orthorhombic LaGaO3 (Pnma), +3.6% shear, axes [100] and [010] by r²SCAN (remark: doubtful) → min. optical phonon freq. at Γ (imag. as negative) 47.92 cm-1, average high-frequency dielectric constant 4.653, long-wavelength refractive index n_∞ averaged over polarisation directions 2.157